First-principles data

Compound; Symmetry; System; Method; Result
CdZnSe2; P3m1; -; GGA-PBEsol; bulk modulus K 57 GPa
Li8S3O; Pm-3m; (001) plane strained biaxially by +2.25%, remaining dimensions unchanged; GGA-PBE; electron effective mass 0.46 m₀